Simulation summary

Substitutional molybdenum on the manganese site (Mo_Mn) in full-Heusler MnCo2Al (1/8 substitution) was studied in r2SCAN, where its density of electronic states g(E) within roughly 0.4 eV on either side of the Fermi level equals 0.567 states/eV per atom, its spin polarization near the Fermi level equals 36.50 %, its total spin magnetic moment of the cell equals 31.3 μB and its largest single-site spin moment (m_max) equals 3.054 μB.

Substitutional lead on the lithium site (Pb_Li) in Li1 Mn1 O2 [Fddd, No. 70] (1/8 substitution) was studied in HSE06, where its energy of substitution equals 4.97 eV.

A neutral vacancy on the oxygen sublattice (V_O) (site 3 of 8) in Bi1 O4 Te1 [Cc, No. 9] (24-atom host supercell, chemical potentials taken from the elemental phases) was studied in MS0 (remark: doubtful: it includes the strain energy of another functional's geometry), where its E_f equals 2.35 eV.

Within rev-vdW-DF2, a neutral vacancy on the sulfur sublattice (V_S) (site 5 of 6) in S6 Ta3 Te2 W1 [P1, No. 1] (24-atom host supercell, chemical potentials taken from the elemental phases) (remark: doubtful: it includes the strain energy of another functional's geometry) is found to have an E_f of 3.79 eV.

Within optB88-vdW, the (101) surface of BaIr2As2 [I4/mmm] (15.4 Å film) (remark: doubtful: it includes the strain energy of another functional's geometry) is found to have a surface energy σ of 1.08 J/m^2.

Within vdW-DF3-opt2, substitutional antimony on the cobalt site (Sb_Co) in delafossite PtCoO2 (1/7 substitution) is found to have a density of electronic states g(E) within roughly 0.4 eV on either side of the Fermi level of 0.470 states/eV per atom.

Substitutional aluminum on the silicon site (Al_Si) in Ge1 Hf1 N4 Si1 [I2_12_12_1, No. 24] (1/4 substitution) was studied in optB86b-vdW (remark: doubtful: it includes the strain energy of another functional's geometry), where its energy of substitution equals 1.42 eV.

Within PBEsol+DMFT, Be substituting for Fe in hcp Fe [P63/mmc] (1 in 36) is found to have a long-time d-shell moment in the paramagnet (maximum over sites) of 1.733 μB and a largest equal-time local magnetic moment of any d shell of 2.388 μB.

In experiments on undoped O5 Ta2 (phase not stated), the band gap is 3.9 eV. Within HSE06, substitutional aluminum on the tantalum site (Al_Ta) in O5 Ta2 [Pmmn, No. 59] (dopant: Al, 25%) is found to have a calculated largest energy gap near the Fermi level of 1.070 eV, a calculated E_LUMO − E_HOMO of 0.000 eV, a total spin magnetic moment of the cell of 2 μB and a largest single-site spin moment (m_max) of 0.939 μB.

A (1 1 0)-oriented surface of Al2 Ru5 Ta2 Ti1 [P4/mmm, No. 123] (8.7 Å thin film) was studied in rev-vdW-DF2 (remark: doubtful: it includes the strain energy of another functional's geometry), where its surface energy σ equals 2.66 J/m^2.

Within r2SCAN, substitutional cadmium on the gallium site (Cd_Ga) (next to 6 Co and 2 Fe) in Co5 Fe1 Ga6 [C2/m, No. 12] (1/12 substitution) is found to have a density of electronic states g(E) within roughly 0.4 eV on either side of the Fermi level of 0.426 states/eV per atom.

Substitutional lead on the magnesium site (Pb_Mg) in Au3 Cu1 Mg1 [C2/c, No. 15] (1/6 substitution) was studied in r2SCAN+rVV10, where its density of electronic states g(E) within roughly 0.4 eV on either side of the Fermi level equals 0.272 states/eV per atom.

Within HSE06, Mn substituting for Mg (next to 12 Mg) in Mg7Sb [Fm-3m] (1 in 28) (remark: doubtful: it includes the strain energy of another functional's geometry) is found to have an energy of substitution of 0.22 eV.

Within M06-SX, Te6 Ti2 Zr1 [P-31m, No. 162] is found to have a density of electronic states g(E) within roughly 0.4 eV on either side of the Fermi level of 0.241 states/eV per atom.

Within PBEsol, substitutional gold on the silver site (Au_Ag) in Ag1 Ba1 Mg2 Zn1 [I4mm, No. 107] (1/9 substitution) is found to have an energy of substitution of -0.95 eV.

The (10-10) surface of NbIr3 [P63/mmc] (9.6 Å film) was studied in PBEsol, where its density of electronic states g(E) within roughly 0.2 eV on either side of the Fermi level equals 0.877 states/eV per atom.

Within mBEEF, Cd2 Hg4 Mg2 Se1 Te7 [I4mm, No. 107] (remark: doubtful: it includes the strain energy of another functional's geometry) is found to have an energy of mixing ΔE_mix (reference states: MgCdHg2Te4 and MgCdHg2Se4, both in space group P4mm) of 25.95 meV/atom.

Within r2SCAN+rVV10, a 2D sheet of Re1 S2 Se2 W1 [Cm, No. 8] (2 ML) is found to have a density of electronic states g(E) within roughly 0.2 eV on either side of the Fermi level of 0.450 states/eV per atom.

Within vdW-DF3-opt1, Tl3AgAl2F10 [Pmm2] is found to have a formation energy per atom of -2.56 eV/atom.

Within r2SCAN, a neutral C vacancy (next to 1 Nb and 5 Zr) in Zr3NbC4 [Cmmm] (32-atom cell, from the pure elements) is found to have an E_f of 1.25 eV.

Within HISS, a (1 0 0)-oriented surface of Fe4 P2 Sc1 [P4_2/mnm, No. 136] (10.2 Å thin film) is found to have a density of electronic states g(E) within roughly 0.2 eV on either side of the Fermi level of 0.247 states/eV per atom, a spin polarization near the Fermi level of -7.72 % and a largest single-site spin moment (m_max) of 3.104 μB.

Ag1 Au1 O4 Sr2 [C2/m, No. 12] was studied in B3LYP, where its calculated largest energy gap near the Fermi level equals 2.936 eV and its calculated E_LUMO − E_HOMO equals 2.936 eV.

Within LDA, a neutral vacancy on the magnesium sublattice (v_Mg) (site 1 of 3) in Fe1 Mg6 O8 V1 [P4/mmm, No. 123] (32-atom supercell) is found to have a density of electronic states g(E) within roughly 0.4 eV on either side of the Fermi level of 0.326 states/eV per atom, a spin polarization near the Fermi level of 12.02 %, a total spin magnetic moment of the cell of 12.39 μB and a largest single-site spin moment (m_max) of 3.484 μB.

Pt substituting for Co (12-fold site) in YCo9Si2 [I41/amd] (1 in 18) was studied in PET-OMat-S (machine-learned potential), where its energy of substitution equals -0.63 eV.

Within Stillinger-Weber (force field), Cd1 S1 Se4 Te1 Zn5 [P3, No. 143] is found to have a Hill shear modulus of 32.75 GPa, an aggregate Young's modulus Y (VRH) of 85.26 GPa, a maximum zone-centre phonon frequency ω_max of the modelled cell of 421.4 cm-1, an energy of mixing ΔE_mix (reference states: CdZn5Se4Te2 and CdZn5Se4S2, both in space group P31m) of -0.354 meV/atom, a Poisson's ratio from the Hill-averaged bulk and shear moduli of 0.302 and an isotropic aggregate VP of 4.675 km s⁻¹.

Within PBEsol, Co2 Cu1 Sc4 [R-3m, No. 166] is found to have an elastic constant C33 of 133.8 GPa, an elastic constant C44 of 50.42 GPa, a Poisson's ratio from the Hill-averaged bulk and shear moduli of 0.345, an isotropic aggregate VP of 5.321 km s⁻¹, a polycrystalline transverse sound velocity of 2.589 km s⁻¹ and a Debye temperature ΘD from the average sound velocity of 338.0 K.

As1 Cd1 In1 S1 [R3m, No. 160] was studied in HISS, where its calculated bandgap equals 1.20 eV.

When ZnGa2Se4 (phase not stated) is measured, the band gap is 2.2 eV (298 K, approximate). ZnGa2Se4 [P-42m] was studied in evGW0@r2SCAN, where its calculated largest energy gap near the Fermi level equals 2.370 eV and its calculated E_LUMO − E_HOMO equals 2.370 eV.

A (1 1 0)-oriented surface of Ag1 Rh2 Sc3 [P4/mmm, No. 123] (4.5 Å thin film) was studied in BEEF-vdW, where its calculated bandgap equals 0.00 eV.

A (3 1 1)-oriented surface of Ni3 Si1 [Pm-3m, No. 221] (7.3 Å thin film) was studied in r2SCAN+rVV10, where its density of electronic states g(E) within roughly 0.2 eV on either side of the Fermi level equals 0.888 states/eV per atom.

Within r2SCAN, a thin film exposing the (100) face of B2 C2 Sr1 (~8 Å slab cut parallel to {110} of the tetragonal parent structure, with Ga occupying the outermost B sites) is found to have a work function Φ of 4.25 eV.

Substitutional germanium on the aluminum site (Ge_Al) (next to 1 As and 3 P) in Al1 As2 In2 P1 [P3m1, No. 156] (1/8 substitution) was studied in r2SCAN (remark: doubtful: the moment doesn't fit the electron count, so bands are partly filled on this k-mesh), where its total spin magnetic moment of the cell equals 0.556 μB and its largest single-site spin moment (m_max) equals 0.097 μB.